First-principles data

Calculations on trigonal Si$_6$As$_8$Se$_3$ in P3m1, trigonal with TASK yield a calculated VBM–CBM gap of 0.55 eV.